Simulation summary

| Crystal | Symmetry | System | Functional | Remark | Shortest F–F distance [Å] | d_min(F–Ru) [Å] | Shortest Ru–Ru distance [Å] |
|---|---|---|---|---|---|---|---|
| Ru (elemental ruthenium) | #194 | randomly distributed substitutional F on Ru sites, 3.1 defects per 100 lattice sites | DFT-PBEsol | many defects may have changed form on relaxing | 2.23 | 2.05 | 2.50 |